cubic La$_{2}$O$_{3}$(110)/tetragonal BaTiO$_{3}$(110) heterointerface
functional: r2SCAN+rVV10 with HSE06 band edges
valence offset (film less substrate): -0.154 eV
conduction offset (film less substrate): 1.47 eV

Al0.4375Ga0.5625N/Al0.375Ga0.625N on GaN(0001)
functional: HSE06 with spin–orbit coupling
remark: this method failed a lab check: barrier for holes
hole barrier from the first layer into the second: -0.0345 eV

tetragonal BaCu$_{2}$O$_{2}$(100)/hexagonal ZnO(11-20) interface
functional: r2SCAN+rVV10
work of separation: 1.56 J/m²
shortest distance across: 1.86 Å
interface dipole: -1.84 eV

C2/m CuAl(11-2) on Pm-3m RbCaF3(110)
functional: r2SCAN+rVV10
shortest distance across: 1.78 Å
interface dipole: 1.69 eV

HfS2 on MoTeSe
functional: r2SCAN+rVV10
binding energy: 15.7 meV/Å²
spacing: 3.38 Å
interface dipole: 0.0587 eV

orthorhombic Mo$_{2}$C(010)/hexagonal AlN(10-10) interface
functional: r2SCAN+rVV10
shortest distance across: 1.96 Å
interface dipole: 0.770 eV

rhombohedral RbHoO$_{2}$(10-14)/cubic K$_{2}$Se(110) heterointerface
functional: r2SCAN+rVV10 with HSE06 band edges
remark: 4f levels left out
valence offset (film less substrate): -0.447 eV
conduction offset (film less substrate): 1.66 eV

cubic Al(100)/orthorhombic Sr$_{2}$In$_{2}$O$_{5}$(100) interface
functional: r2SCAN+rVV10
shortest distance across: 1.70 Å
interface dipole: 0.644 eV

cubic Na(110)/cubic Mo$_{3}$Ge(110) interface, coincidence cell 3
functional: r2SCAN+rVV10
work of separation: 1.44 J/m²
shortest distance across: 3.06 Å
contact potential: -1.08 eV

orthorhombic MoO$_{3}$(100)/tetragonal LaCuOSe(100) interface
functional: r2SCAN+rVV10
work of separation: 0.743 J/m²
shortest distance across: 2.44 Å
interface dipole: 2.66 eV

cubic AuZn(110)/tetragonal CoPt(100) interface
functional: r2SCAN+rVV10
work of separation: 3.51 J/m²
shortest distance across: 2.53 Å
contact potential: 0.0897 eV

P63/mmc TaS2(0001) on P63mc CdSe(0001)A
functional: r2SCAN+rVV10 with HSE06 band edges
remark: this method failed a lab check: a barrier's change between two metals on one substrate
electron barrier: 1.30 eV
hole barrier: 0.156 eV

orthorhombic Ag2BaSnSe4(001)/orthorhombic ZnSiN2(010) interface
functional: r2SCAN+rVV10 with HSE06 band edges
valence offset (film less substrate): 1.97 eV
conduction offset (film less substrate): -2.04 eV

Zn$_{3}$Au/a-HfO$_{2}$ gate stack
functional: r²SCAN
remark: a learned potential made the glass; this method failed a lab check: effective work function on HfO₂
effective work function: 4.02 eV

Im-3m Mo(110) on Fm-3m ZrO2(111)
functional: r2SCAN+rVV10
shortest distance across: 2.10 Å
interface dipole: 0.559 eV

junction between Zn$_{0.75}$Cd$_{0.25}$S$_{0.8125}$Te$_{0.1875}$ and Zn$_{0.125}$Cd$_{0.375}$Mg$_{0.5}$S$_{0.4375}$Se$_{0.5625}$ on GaAs(001)
functional: HSE06 with spin–orbit coupling
electron barrier from the first layer into the second: 0.0222 eV
hole barrier from the first layer into the second: 0.481 eV
calculated first layer's gap: 2.12 eV
calculated second layer's gap: 2.62 eV

junction between Ga$_{0.9375}$In$_{0.0625}$As and Al$_{0.625}$Ga$_{0.375}$As$_{0.75}$Sb$_{0.25}$ on GaAs(001)
functional: HSE06 with spin–orbit coupling
electron barrier from the first layer into the second: 0.312 eV
hole barrier from the first layer into the second: -0.0842 eV
calculated first layer's gap: 1.19 eV
calculated second layer's gap: 1.42 eV

In(101)/TiO2-terminated BaTiO$_{3}$(001) interface
functional: r2SCAN+rVV10
remark: this method failed a lab check: a work of adhesion's change between two substrates
work of separation: 0.870 J/m²
work of adhesion (at most twice the metal's surface energy): 0.866 J/m²

cubic AlSb(110)/rhombohedral LaAlO$_{3}$(11-20) heterointerface
functional: r2SCAN+rVV10 with HSE06 band edges
valence offset (film less substrate): 3.74 eV
conduction offset (film less substrate): 0.0477 eV

cubic ErMg(111)/trigonal ThCu$_{2}$P$_{2}$(0001) interface
functional: r2SCAN+rVV10
shortest distance across: 2.62 Å
interface dipole: -1.50 eV

Fm-3m Pt(100) on Pnnm RuSb2(010)
functional: r2SCAN+rVV10
shortest distance across: 2.54 Å
interface dipole: 1.09 eV

cubic TiIr$_{3}$(110)/cubic GaSb(110) interface, coincidence cell 2
functional: r2SCAN+rVV10
shortest distance across: 2.47 Å
interface dipole: 0.261 eV

cubic NaF(100)/hexagonal AlN(10-10) interface
functional: r2SCAN+rVV10
work of separation: 1.24 J/m²
shortest distance across: 1.83 Å
interface dipole: -3.20 eV

MnFeGa (Pnma)
functional: r²SCAN
smallest cell that fits Si(001) within 2%: 148 Å²
strain at the best simple match to Si(001): 6.4 %

cubic PdAs$_{2}$(110)/cubic Cu(110) interface, coincidence cell 2
functional: r2SCAN+rVV10
work of separation: 2.51 J/m²
shortest distance across: 2.38 Å
contact potential: 0.161 eV

orthorhombic Rb$_{2}$S$_{3}$(010)/orthorhombic Na$_{3}$AgO$_{2}$(001) interface
functional: r2SCAN+rVV10
work of separation: 0.624 J/m²
shortest distance across: 2.72 Å
interface dipole: -0.256 eV

tetragonal Sr$_{2}$TiO$_{4}$(001)/tetragonal K$_{2}$HgO$_{2}$(001) heterointerface, coincidence cell 2
functional: r2SCAN+rVV10 with HSE06 band edges
valence offset (film less substrate): -0.0711 eV
conduction offset (film less substrate): 0.177 eV

2D heterostructure SnSe$_{2}$/MgAl$_{2}$S$_{4}$
functional: r2SCAN+rVV10
binding energy: 12.2 meV/Å²
spacing: 3.57 Å
interface dipole: 0.0613 eV

monoclinic BaBiO$_{3}$(111) with a cubic Mo(110) overlayer
functional: r2SCAN+rVV10 with HSE06 band edges
remark: this method failed a lab check: a barrier's change between two metals on one substrate
electron barrier: -0.314 eV
hole barrier: 0.902 eV

CaNi/a-ZrO$_{2}$ gate stack
functional: r2SCAN with HSE06 band edges
remark: a learned potential made the glass; doubtful
hole barrier: 4.41 eV

P63mc InN(11-20) on I4/mmm Bi2O2Se(101)
functional: r2SCAN+rVV10
work of separation: 1.02 J/m²
shortest distance across: 2.15 Å
interface dipole: 0.838 eV

orthorhombic W$_{2}$C(101)/hexagonal CaAgAs(0001) interface
functional: r2SCAN+rVV10
shortest distance across: 2.33 Å
interface dipole: 2.02 eV